Simulation summary

Compound  Symmetry  Case  Theory  Remark  Result
BiSbSe2Te  -  sheet  PBEsol  -  computed band gap 0.8 eV
Ge1 S1  -  point defect Sb_S in a sheet, 6.25% Sb  r²SCAN  -  height between the outermost atoms 3.092 Å; mean distance from the doped site to its 3 nearest neighbours 2.765 Å; change in area per atom -1.859 %
L12 LiAu3  -  -  MS2  -  mean Fermi velocity 8.186 10⁵ m/s
SnSi2Ge  Cm  -  HSE06  -  computed band gap 0.4 eV
As1 Ga1 In1 Sb1  R3m, no. 160  -  LDA  -  lattice constant a 4.262 Å; lattice constant c 21.12 Å
(010)-oriented monoclinic TaTe2 surface  C2/m, no. 12  5.4 Å film  PBEsol  doubtful  density of states within about 0.4 eV of the Fermi level 0.515 states/eV per atom
Br5 I1 Mg1 Sn1  -  sheet  LDA  doubtful: it includes the strain energy of another functional's geometry  energy of mixing from MgSnBr6 and MgSnI6 as such sheets 2.061 meV/atom
shandite-type Ni3Sn2S2  R-3m  neutral S vacancy, 28-atom cell  PBE  -  mean outward shift of the defect site's first shell of neighbours -0.028 Å; largest shift of a host atom 0.217 Å
Mo1 Re1 S8 W2  Pmm2, no. 25  point defect Nb_W (site 1 of 2), 1 in 4  PBE+D3(BJ)  -  lattice constant a 3.160 Å; lattice constant b 12.09 Å; lattice constant c 5.443 Å; mean distance from the doped site to its 6 nearest neighbours 2.437 Å; change in volume per atom 0.759 %
ZnSO4  I-4  (100) surface, 5.0 Å film  PBE  -  ionization potential 8.2 eV
Al5PSb2As2  Cm  -  PET-OMat-S (machine-learned potential)  -  formation energy -0.3 eV/atom
Ag1 Au1 Bi2 K4  C2/m, no. 12  -  PBE  -  bulk modulus 15 GPa